DFT results

1. amorphous In-Ga-Zn oxide (In:Ga:Zn = 4:1:1), O atom (bonded to 4 In; 2.67 Å from the defect) at an O vacancy holding two H (charge 0; as two H on metals; the missing O was bonded to 3 In and 1 Ga; nearest metals In at 2.2 Å, In at 2.2 Å, In at 2.2 Å, Ga at 2.3 Å and In at 3.1 Å): HSE06 on r2SCAN geometries (remark: such values missed their lab check; a learned potential made the glass) quadrupole coupling C_Q of ¹⁷O -2.17 MHz
2. amorphous gallium zinc oxide with an atomic Ga:Zn ratio of 1:2, O atom (bonded to 2 Ga and 1 Zn; 2.76 Å from the defect) at interstitial H (charge -1; as a hydroxyl; nearest metals Zn at 2.4 Å, Ga at 2.5 Å, Zn at 2.5 Å, Zn at 2.5 Å and Ga at 3.0 Å): LAK on r2SCAN geometries (remark: such values missed their lab check; a learned potential made the glass; metals trap two of the electrons, and in HSE06 such forms are almost never as stable as charge +1) quadrupole coupling C_Q of ¹⁷O 4.59 MHz
3. amorphous InGaZnO₄ generated with a cooling rate of 270 K/ps, O atom (bonded to 4 In; to 3 In without the defect; 3.07 Å from the defect) at an O vacancy holding one H (charge +1; as H on metal; the missing O was bonded to 1 In, 1 Ga and 2 Zn; nearest metals Zn at 1.6 Å, In at 2.2 Å, Zn at 2.6 Å, Ga at 3.1 Å and In at 3.4 Å): HSE06 on r2SCAN geometries (remark: such values missed their lab check; a learned potential made the glass; includes a lasting rearrangement of the glass) quadrupole coupling C_Q of ¹⁷O 3.25 MHz
4. amorphous indium zinc oxide with an atomic In:Zn ratio of 5:1, O atom (bonded to 4 In at 2.11 to 2.38 Å), pristine, quenched model 1: DFT (r2SCAN) (remark: such values missed their lab check; a learned potential made the glass) quadrupole coupling C_Q of ¹⁷O -2.26 MHz, field-gradient asymmetry η 0.61
5. amorphous indium zinc oxide with an atomic In:Zn ratio of 1:2, O atom (bonded to 1 In and 3 Zn; 2.98 Å from the defect) at an O vacancy (charge 0; the missing O was bonded to 2 In and 2 Zn; nearest metals In at 2.0 Å, Zn at 2.0 Å, Zn at 2.1 Å, In at 2.4 Å and Zn at 3.4 Å): LAK on r2SCAN geometries (remark: such values missed their lab check; a learned potential made the glass; it may ionize in a larger cell; the sign means little, as η is near 1) quadrupole coupling C_Q of ¹⁷O -1.80 MHz
6. amorphous InGaZnO_x (In/Ga/Zn molar ratio 4/2/3), O atom (bonded to 3 In and 1 Zn; 2.93 Å from the defect) at an O vacancy holding one H (charge +1; as H on metal; the missing O was bonded to 3 In and 1 Zn; nearest metals In at 2.1 Å, In at 2.3 Å, Zn at 2.4 Å, In at 2.7 Å and Zn at 3.1 Å): HSE06 on r2SCAN geometries (remark: such values missed their lab check; a learned potential made the glass) quadrupole coupling C_Q of ¹⁷O 2.64 MHz
7. amorphous indium zinc oxide with an atomic In:Zn ratio of 1:1, O atom (bonded to 3 In and 1 Zn; 2.49 Å from the defect) at interstitial H (charge -1; as a hydroxyl; nearest metals Zn at 2.3 Å, In at 2.5 Å, In at 2.6 Å, In at 2.8 Å and In at 2.8 Å): LAK on r2SCAN geometries (remark: such values missed their lab check; a learned potential made the glass; metals trap two of the electrons, and in HSE06 such forms are almost never as stable as charge +1; includes a lasting rearrangement of the glass) quadrupole coupling C_Q of ¹⁷O -1.48 MHz
8. amorphous InGaZnO_x (In/Ga/Zn molar ratio 2/1/3), O atom (bonded to 1 In, 1 Ga and 2 Zn; 3.46 Å from the defect) at interstitial H (charge +1; as a hydroxyl; nearest metals Zn at 2.5 Å, Zn at 2.5 Å, In at 2.7 Å, Zn at 2.7 Å and In at 3.0 Å): DFT (r2SCAN) (remark: such values missed their lab check; a learned potential made the glass) quadrupole coupling C_Q of ¹⁷O -2.65 MHz, field-gradient asymmetry η 0.49
9. amorphous InGaZnO_x (In/Ga/Zn molar ratio 3/1/2), O atom (bonded to 2 In and 1 Ga at 1.95 to 2.10 Å), pristine, quenched model 1: HSE06 on r2SCAN geometries (remark: such values missed their lab check; a learned potential made the glass) quadrupole coupling C_Q of ¹⁷O 5.08 MHz
10. amorphous InGaZnO_x (In/Ga/Zn molar ratio 2/2/1), O atom (bonded to 3 In and 1 Ga; 3.89 Å from the defect) at interstitial H (charge +1; as a hydroxyl; nearest metals Ga at 2.3 Å, Ga at 2.3 Å, Zn at 2.4 Å, Zn at 2.5 Å and In at 2.6 Å): LAK on r2SCAN geometries (remark: such values missed their lab check; a learned potential made the glass; includes a lasting rearrangement of the glass) quadrupole coupling C_Q of ¹⁷O -2.41 MHz
11. amorphous gallium zinc oxide with an atomic Ga:Zn ratio of 1:5, O atom (bonded to 1 Ga and 2 Zn; 2.96 Å from the defect) at an O vacancy (charge 0; the missing O was bonded to 4 Zn; nearest metals Zn at 1.4 Å, Zn at 1.9 Å, Zn at 1.9 Å, Ga at 3.3 Å and Zn at 3.5 Å): LAK on r2SCAN geometries (remark: such values missed their lab check; a learned potential made the glass) quadrupole coupling C_Q of ¹⁷O 2.83 MHz
12. amorphous indium gallium oxide with an atomic In:Ga ratio of 3:1, O atom (bonded to 4 In; 2.37 Å from the defect) at an O vacancy holding two H (charge +2; as one H on metal and a hydroxyl; the missing O was bonded to 2 In and 2 Ga; nearest metals Ga at 2.0 Å, In at 2.2 Å, Ga at 2.2 Å, In at 2.7 Å and Ga at 3.4 Å): DFT (r2SCAN) (remark: such values missed their lab check; a learned potential made the glass) quadrupole coupling C_Q of ¹⁷O 1.82 MHz, field-gradient asymmetry η 0.76
13. amorphous In-Ga-Zn oxide (In:Ga:Zn = 1:2:1), O atom (bonded to 1 In and 2 Ga at 1.91 to 2.05 Å), defect-free, quenched sample 1: HSE06 on r2SCAN geometries (remark: such values missed their lab check; a learned potential made the glass) quadrupole coupling C_Q of ¹⁷O 5.99 MHz
14. amorphous InGaZnO_x (In/Ga/Zn molar ratio 3/1/1), O atom (bonded to 4 In; 2.66 Å from the defect) at an O vacancy holding one H (charge -1; as H on metal; the missing O was bonded to 3 In; nearest metals In at 1.8 Å, In at 2.0 Å, In at 2.5 Å, Zn at 2.6 Å and In at 3.6 Å): DFT (r2SCAN) (remark: such values missed their lab check; a learned potential made the glass; metals trap two of the electrons, and in HSE06 such forms are almost never as stable as charge +1) quadrupole coupling C_Q of ¹⁷O -2.06 MHz, field-gradient asymmetry η 0.77
15. amorphous InGaZnO_x (In/Ga/Zn molar ratio 2/1/2), O atom (neighbours Ga at 1.85 Å (which has 4 O), Zn at 1.92 Å (4 O), Zn at 2.15 Å (4 O), Zn at 2.19 Å (4 O); 3.6 Å from the defect) at an O vacancy holding one H (charge -1; as H on metal; the missing O was bonded to 1 In, 1 Ga and 1 Zn; nearest metals Ga at 1.8 Å, Zn at 2.0 Å, In at 2.5 Å, Zn at 3.0 Å and Zn at 3.3 Å): DFT (r2SCAN) (remark: such values missed their lab check; a learned potential made the glass; it may ionize in a larger cell; metals trap two of the electrons, and in HSE06 such forms are almost never as stable as charge +1; includes a lasting rearrangement of the glass) quadrupole coupling C_Q of ¹⁷O -3.27 MHz, field-gradient asymmetry η 0.28
16. amorphous InGaZnO_x (In/Ga/Zn molar ratio 10/1/1), O atom (bonded to 4 In at 2.10 to 2.26 Å) (the higher in coupling of 2 such), pristine, quenched model 3: HSE06 on r2SCAN geometries (remark: such values missed their lab check; a learned potential made the glass) quadrupole coupling C_Q of ¹⁷O 2.19 MHz